tetragonal HfZr3H8 [I4/mmm] by PET-OMAD-S (machine-learned potential) -> Debye characteristic temperature from elastic data 300.7 K
monoclinic CsKAgSb [P21/m] by BEEF-vdW -> Debye characteristic temperature from elastic data 127.2 K
Al5Ge3 [P1] by PBEsol -> Debye characteristic temperature from elastic data 303.6 K
Li4AgCl5 [R-3m] by PBEsol -> Debye characteristic temperature from elastic data 299.8 K